Simulation summary

crystal & space group & functional & result \\
\hline
monoclinic Ca$_5$Rh$_2$ & C2/c, No. 15 & r²SCAN & elastic constant C$_{11}$ 58.1 GPa; elastic constant C$_{12}$ 23.1 GPa; elastic constant C$_{13}$ 27.5 GPa; elastic constant C$_{22}$ 46.8 GPa; elastic constant C$_{23}$ 32.6 GPa; elastic constant C$_{33}$ 64.6 GPa \\
monoclinic TaNb$_2$Se$_4$S$_2$ & Cm, No. 8 & r2SCAN+rVV10 & elastic constant C$_{46}$ 0.8 GPa \\
Zr5In & Cmmm & r²SCAN & elastic constant C$_{11}$ 121 GPa; elastic constant C$_{12}$ 82.4 GPa; elastic constant C$_{13}$ 82.2 GPa; elastic constant C$_{22}$ 128 GPa; elastic constant C$_{23}$ 83.8 GPa; elastic constant C$_{33}$ 119 GPa \\
orthorhombic Ni$_4$RuZn$_5$ & Pmmm, No. 47 & r²SCAN & elastic constant C$_{11}$ 255 GPa; elastic constant C$_{12}$ 159 GPa; elastic constant C$_{13}$ 122 GPa; elastic constant C$_{22}$ 194 GPa; elastic constant C$_{23}$ 164 GPa; elastic constant C$_{33}$ 239 GPa \\